First-principles data

r2SCAN (VASP) gives Cu on Au's site at the coherent twin boundary on (111) in cubic Au (space group Fm$\bar{3}$m) (with respect to the same site in the bulk) (remark: not checked against measurements) a site energy at 0.0 Å from the fault center (hexagonal stacking) of 0.016 eV, a relative energy of the site with local cubic stacking at a distance of 2.4 Å from the middle of the fault of 0.010 eV and a relative energy of the site with local cubic stacking at a distance of 4.8 Å from the middle of the fault of -0.001 eV.

DFT (PBEsol) gives the band of the bend of OH bonded to Si (the higher in wavenumber of 2 such; one mode per cell) at the reacting site before the step Hf-O-H* + SiMe3(NMe2) → Hf-O-SiMe3* + HNMe2 (earlier: HfCl4 binds at O-H and loses Cl as HCl, then H2O replaces the grafted group's Cl with OH, releasing HCl (three times)) on α-cristobalite SiO2(101) with 4.9 single silanols per nm² (1.6 nm² cell) (remark: not checked against measurements) an integrated IR absorption intensity per cell, polarised along the surface normal of 24 km/mol.

harmonic transition-state theory on r2SCAN+rVV10//rev-vdW-DF2 gives the surface reaction CH$_{3}$CH$_{2}$I_ads → C$_{2}$H$_{5}$_ads + I_ads on Ir(111) with 7.8 × 10¹⁴ cm⁻² of preadsorbed CO (supercell area of 1.03 nm²) (remark: the same calculation in rev-vdW-DF2 missed its lab check on clean surfaces' barriers; the barrier may be too high, as the path starts above the reactants' lowest state; the layer rearranges into a higher form than its reference, and a lower one may exist; any barrier to entering the layer is left out; further bonds break past the saddle) a log10 of the reactive sticking coefficient at 300 °C, neglecting site blocking by the layer of -0.9.

DFT (r2SCAN) predicts that the F$_{O}$–Ba$_{Hf}$ center in monoclinic HfO$_{2}$ (space group P2$_{1}$/c) (most stable configuration of each charge state) (remark: not checked against measurements) has an Ω$_{rel}$ for q = -1 with E$_{F}$ at the valence-band maximum of 18.3 Å3, a relaxation volume for q = -1, E$_{F}$ at the CBM of 17.4 Å3, a biaxial strain coefficient of the formation energy ((001) plane, tensile strain positive) in charge state -1, Fermi energy at the valence-band maximum of -364 meV/% and a strain coefficient of the formation energy for uniaxial stress along [100], tension positive, charge state q = -1, E$_{F}$ = VBM of -155 meV/%.

DFT (r2SCAN) predicts that the V$_{O}$–Si$_{In}$ center in bixbyite In$_{2}$O$_{3}$ (charge +3, C1 symmetry, local vibrational mode: the 3rd highest of 4, mainly a stretch of O-Si) (remark: its lab check passed, but had no case like this) has a ²⁸Si→³⁰Si isotope shift of the harmonic frequency for the defect's Si atom of -4.6 1/cm and a change in harmonic vibrational frequency on ¹⁸O labelling of one ¹⁶O lying 1.69 Å from the Si of the defect of -24.0 1/cm.

rev-vdW-DF2//r2SCAN+rVV10 gives the reaction NiCl2(TMEDA)* + 2 H* (on O) → Ni vacancy holding 2 H + NiCl2(TMEDA)(g) (TMEDA = tetramethylethylenediamine) at a top Ni atom (originally bonded to 5 O) on clean NiO(100) surface (1.38 nm² supercell) (remark: not checked against measurements; its electronic state is in doubt) an energy cost of releasing the etch product from the surface into the gas phase of 2.16 eV.

HSE06 on r2SCAN geometries predicts that a Zn atom (bonded to 5 O; to 4 O without the defect; 4.00 Å from the defect) at an O vacancy (charge 0; the missing O was bonded to 1 Ga and 3 Zn; nearest metals Ga at 1.6 Å, Zn at 1.7 Å, Zn at 1.9 Å, Zn at 2.4 Å and Zn at 3.4 Å) in amorphous In-Ga-Zn oxide (In:Ga:Zn = 2:1:3) (remark: such values missed their lab check; a learned potential made the glass; the sign means little, as η is near 1) has a ⁶⁷Zn quadrupole coupling C_Q (eQV_zz/h) of -9.3 MHz.

r2SCAN+rVV10 predicts that La- and V-codoped o-HfO$_{2}$ (Pca2₁), La at 3.12% and V at 3.12% of the cation sublattice (zero stress, single Hf$_{30}$LaVO$_{64}$ SQS cell, homogeneous polarization switching with polar and spacer layers interchanged) (remark: not checked against measurements; another path to the same state is lower) has a switching barrier E$_{b}$ of 65.4 meV per formula unit.

r2SCAN+rVV10 predicts that the reaction Ga(THF)2* + 3 F* → Ga vacancy + GaF3(THF)2(g) at a top Ga atom (originally bonded to 3 F and 2 O) on F-terminated β-Ga$_{2}$O$_{3}$(010) (11.6 F/nm²) (1.37 nm² supercell) (remark: not checked against measurements; a state may be metastable; the surface is metastable, as it has a lower form) has an energy cost of releasing the etch product from the surface into the gas phase of 4.62 eV.

r2SCAN with HSE06 band edges gives a Si$_{i}$ center in quartz-type GeO$_{2}$ (remark: a lower state may be missing; an unsure finite-size correction; the host's gap may be too narrow; the carriers probably lie mostly on the host's atoms; the guest may have taken a host atom's site) an ε(4+/3+) − E$_{v}$ of 0.97 eV and an E$_{c}$ − ε(4+/3+) of 4.51 eV.

optB88-vdW//rev-vdW-DF2 predicts that SiHCl$_{3}$* → SiHCl$_{2}$* + Cl* over RuSi(110) in the CsCl structure type, Ru/Si-terminated, carrying 2.1 TMM/nm² (0.97 nm² cell, tmm: trimethylenemethane) (remark: the same calculation in rev-vdW-DF2 missed its lab check on clean surfaces' barriers; it may split as it lands) has a reaction barrier measured from the adsorbed reactant of 0.70 eV.

hybrid DFT (HSE06) predicts that a Ba$_{Zr}$ center in monoclinic ZrO$_{2}$ (spin state with total moment 2 μB for defect charge +2 and 1 μB for defect charge +1) (remark: the same atoms are lower as another defect; such values missed their lab check) has a 1D effective phonon energy ħΩ, charge +2, +2/+1 CCD of 32 meV, a Franck–Condon shift d$_{FC}$ in charge state +1, from the geometry of charge state +2 of 1.44 eV, a Huang–Rhys factor S for relaxation in charge state +1 from the geometry of charge state +2 of 35 and a 1D effective phonon energy ħΩ, charge +1, +2/+1 CCD of 37 meV.

PBEsol on rescaled r2SCAN geometries gives Cl trapped at a vacancy of Hf in cubic hafnium carbide HfC (space group Fm$\bar{3}$m) (Cl surrounded by 5 Hf and 5 C, with matrix C pushed off the regular sites) (remark: not checked against measurements; the lone vacancy reconstructs, with host C displaced off the lattice sites) an E$_{b}$ of interstitial Cl to the vacancy (no ZPE, E$_{b}$ > 0 for attraction) of 6.29 eV and an energy released when the vacancy captures an interstitial Cl atom (positive if exothermic, with r²SCAN zero-point correction) of 6.29 eV.

hybrid DFT (HSE06) predicts that an N vacancy with 2 F atoms added near the interface between Si$_{3}$N$_{4}$ and the polar faces of GaN (1.4 Å inside the a-Si$_{3}$N$_{4}$ layer, measured from interface 2 with the N-face (000$\bar{1}$) of GaN) (remark: one site in one model) has a net spin magnetic moment in charge state +2 of 1 μ_B and a peak single-atom spin from Hirshfeld population analysis, on N, in the +2 charge state of 0.74 μ_B.

r2SCAN-D4//ωB97X-D3(BJ) gives an intermediate in the gas-phase exchange of ligands between ZrHCl$_{3}$ and BH$_{3}$ to give ZrH$_{2}$Cl$_{2}$ and BH$_{2}$Cl (spin singlet, original and newly formed bonds coexisting) (remark: not checked against measurements) a ΔH_298 with respect to the isolated reactants of -94.5 kJ/mol.

HISS gives a V_In centre in the near-interface region of Al$_{2}$O$_{3}$ on cation-terminated In$_{0.5}$Ga$_{0.5}$As(001) (6.4 Å into the In0.5Ga0.5As from interface 2, the lower cation-terminated (001) face of In0.5Ga0.5As against Al2O3, at a site bonded to 4 As) (remark: one site in one model; the defect moves or rebonds away from this site; the same calculation in HSE06 missed its lab check) a trap energy E$_{T}$ − E$_{V}$ for the +3/+1 transition, with respect to the In$_{0.5}$Ga$_{0.5}$As valence band of 0.38 eV and a trap energy E$_{T}$ − E$_{V}$ for the +1/-2 transition, with respect to the In$_{0.5}$Ga$_{0.5}$As valence band of 0.58 eV.

HSE06 on r2SCAN geometries predicts that an O atom (bonded to 4 Zn; 3.00 Å from the defect) at interstitial H (charge +1; as a hydroxyl; nearest metals Zn at 2.3 Å, Zn at 2.4 Å, Zn at 2.6 Å, Zn at 2.7 Å and Zn at 2.8 Å) in amorphous In-Zn oxide (In:Zn = 1:5) (remark: such values missed their lab check; a learned potential made the glass; includes a lasting rearrangement of the glass) has a NQCC C_Q for ¹⁷O of -2.14 MHz.

DFT (r2SCAN) predicts that C on Ga's site with added H near the interface of Al2O3 on GaN(0001) (at a depth of 3.3 Å in GaN, measured from interface 1 between its Ga face (0001) and Al$_{2}$O$_{3}$) (remark: one site in one model; not checked against measurements) has a ΔE$_{b}$ (positive if bound) with respect to H_i 5.1 Å deep in the GaN, E$_{F}$ = E$_{CBM}$(GaN) of 3.03 eV.

PBE0-D3(BJ) on r2SCAN+rVV10 geometries gives the reaction Si-Si + NH3 → Si-NH2 + H-Si of one molecule with one Si-Si bond in silicon-rich amorphous SiN:H network in which H makes up 13% of the atoms (Si$_{52}$N$_{56}$H$_{16}$ cell) (one 2.43 Å site chosen for a low transition-state energy, attacked Si having 3 N and 1 Si nearest neighbours, leaving Si having 1 H, 2 N and 1 Si, at angles of 106°, 110° and 117° to the bond) (remark: not checked against measurements; the glass is a bond-switching model) a pre-reactive complex energy relative to the separated reactants (free molecule and empty glass) of -0.48 eV.

harmonic transition-state theory on r2SCAN+rVV10//rev-vdW-DF2 gives SiI$_{2}$N(C(CH$_{3}$)(NCH$_{3}$))(CH$_{3}$)* → Me-amd* + SiI$_{2}$* over NiSi(010), Ni/Si termination, axes b < a < c (Me-amd: N,N'-dimethylacetamidinate) (remark: the same calculation in rev-vdW-DF2 missed its lab check on barriers) a log10 of the forward rate constant in s⁻¹ at 200 °C of 0.8, a log10 of the forward rate constant in s⁻¹ at 300 °C of 3.0, a log10 of the forward rate constant in s⁻¹ at 400 °C of 4.6 and a base-10 logarithm of the per-site reverse rate constant in s⁻¹ at 300 °C and unit coverages of -6.2.

r2SCAN-D4/SMD//B3LYP-D4 predicts that the reaction in which H$_{3}$PO$_{4}$ cleaves the B–O bond of the borosilicate glass model fragment B(OH)$_{2}$-OSi(OH)$_{3}$ in an aqueous medium (4 additional explicit water molecules, 1 M etchant, associative mechanism) (remark: this method missed its lab check) has a G$_{rel}$ of the product complex (25 °C, reference: infinitely separated reactants) of 26.9 kJ/mol.

hybrid DFT (HSE06) gives the Mg$_{Al}$–Mg$_{Al}$ center in corundum (Al$_{2}$O$_{3}$) (charge state 0, S = 1, approximately C$_{i}$ symmetry) a net unpaired spin on all aluminum atoms combined of -0.03 electrons, a net unpaired spin on all magnesium atoms combined of 0.01 electrons and a net unpaired spin on all oxygen atoms combined of 2.02 electrons.

r2SCAN on r2SCAN+rVV10 geometries gives a surface Ge atom (bonded to 3 Si, and to In of the adsorbate; 0.3 Å below the adsorbate-free surface's top heavy atom) beside reacted InMe3 (split into CH3In (on Ge and Si), CH3 (on Ge) and CH3 (on Si)) on p(2×2) asymmetric-dimer phase of clean Si$_{0.5}$Ge$_{0.5}$(100) (coverage 0.82 × 10¹⁴ cm⁻²) (remark: one random arrangement of the alloy; other products may be lower) a ground-state q$_{Bader}$(Ge) of -0.40 e and a Bader charge of Ge with the core hole (hole charge included) of -0.91 e.

r2SCAN-D4/SMD//B3LYP-D4 predicts that the reaction of H$_{3}$O⁺(aq) with the SiO$_{2}$ model cluster Si(OH)$_{3}$-OSi(OH)$_{2}$F that hydrolyzes the Si–O bond (associative alternative to the lowest reaction path identified, at 1 M etchant with 3 more explicit waters) (remark: this method missed its lab check; probably too high, as the hydronium must stay beside the bond) has a Gibbs free energy of activation ΔG‡ at 25 °C for the greatest climb from the reactants or any previously reached minimum of 93.5 kJ/mol.

r2SCAN+rVV10 on rev-vdW-DF2 geometries gives an ordered monolayer of the silanetriol C4H12O3Si (O-H* + R-Si(OH)3 → O-Si(OH)2R* + H2O, R = butyl) on 4H-SiC(0001) with one OH on every top-layer Si atom (remark: this kind of calculation missed its lab check; on the hexagonally stacked one of this polytype's two terraces; the silanes aren't cross-linked) a coverage Γ of lowest E per molecule (tested at 3.49, 4.07 and 4.88) of 3.49 molecules/nm².

TASK predicts that C interstitial (C_i) near the interface, nitrided SiO$_{2}$ on 4H-SiC polar faces (2.2 Å into the amorphous SiO2 from interface 2, the C face, (000-1), of 4H-SiC against nitrided SiO2, bonded to 1 O + 1 Si at charge +2, bonded to 1 O + 2 Si at charge -2) (remark: one site in one model; includes a wider rearrangement of the stack; its rebonding leaves an atom further out short of a bond; the defect moves or rebonds away from this site; not converged with the cell's size; the same calculation in HSE06 missed its lab check) has a (0/-2) charge transition level above the VBM of 4H-SiC of 2.91 eV.

HSE06 on r2SCAN geometries predicts that one impact of a neutral 25 eV Ar atom on Si(100)-(2×1), with one H on each dimer atom, after 6.8 exchanges per nm² of H for Cl (incident along the normal, on a line that passes 1.95 Å from Cl 1.9 Å above the top and 1.23 Å from Si 2.5 Å below the top, slab at 0 K, at the moment of the greatest force on the projectile) (remark: not checked against measurements; one trajectory, not a mean) has a relative potential energy (reference: substrate at rest, projectile far from the surface) of 14.17 eV.

PBEsol on HSE06 geometries predicts that the Si$_{B}$–C$_{B}$ center in h-BN (at the measured lattice, charge +1, spin 1/2, about C1 symmetry, nucleus: B with 3 N at 1.43 to 1.46 Å, 2.64 Å from the atom with the most spin) has an isotropic hyperfine parameter a for ¹¹B of -1.54 MHz, a ¹¹B anisotropic hyperfine constant b (A∥ = a + 2b) of -0.67 MHz, a boron-11 quadrupole coupling constant (QCC) of 3.39 MHz and a net spin within the atom's Voronoi cell of 0.008 electrons.

DFT (r2SCAN) gives a Be$_{Y}$ center in monoclinic yttrium aluminum nitride YAl$_{3}$N$_{4}$ (space group Cm) (ordered alloy) a beryllium Bader net charge at a total defect charge of +1 of 1.71 e, a beryllium Bader net charge at a total defect charge of 0 of 1.73 e and a beryllium Bader net charge at a total defect charge of -1 of 1.73 e.

DFT (r2SCAN) predicts that cleavage through a sheet of Bi on Rh sites in the (111) plane of Rh (space group Fm-3m) (4.0 Bi per nm² or 1 per 4 primitive cells of the plane, neutral cell, cut between atomic planes 2.19 Å apart) (remark: not checked against measurements) has a change in rigid work of separation per Bi atom relative to the pure crystal of -1.80 eV, a maximum traction under rigid separation of 25.6 GPa and a relative change in peak traction with respect to the pure crystal of -25.8 %.

hybrid DFT (HSE06) predicts that an O dangling bond (backed by one Si) with added CH3 near the interface of SiO2 on Si0.75Ge0.25(001) strained to Si (in the amorphous SiO$_{2}$, 5.4 Å away from interface 1) (remark: one site in one model; shallow levels aren't counted; a lower structure may be missing) has a charge state stable throughout the band gap of Si$_{0.75}$Ge$_{0.25}$ of 0.00 e.

LAK on r2SCAN geometries gives an O atom (bonded to 2 In and 2 Ga; 2.58 Å from the defect) at an O vacancy (charge 0; the missing O was bonded to 3 In and 1 Ga; nearest metals In at 1.8 Å, In at 2.0 Å, Ga at 2.1 Å, In at 2.7 Å and Ga at 3.7 Å) in non-crystalline In-Ga oxide of metal composition In:Ga = 3:1 (remark: such values missed their lab check; a learned potential made the glass; it may ionize in a larger cell) a NQCC C_Q for ¹⁷O of 2.91 MHz.